According to hybrid DFT (HSE06), Rb3ZrSe3 (C2/m) has a calculated Eg (direct) of 1.03 eV and a calculated Eg (with SOC) of 0.96 eV.

According to hybrid DFT (HSE06), KNaTiF6 (P312) has a calculated Eg (direct) of 7.34 eV and a calculated Eg (with SOC) of 7.32 eV.

At the hybrid DFT (HSE06) level, FeSc7Br12 (R-3) shows a calculated Eg (direct) of 0.54 eV.

At the hybrid DFT (HSE06) level, Fr2NaInCl6 (Fm-3m) shows a calculated Eg (direct) of 4.53 eV, a calculated Eg (with SOC) of 4.50 eV and a calculated direct band gap with SOC of 4.50 eV.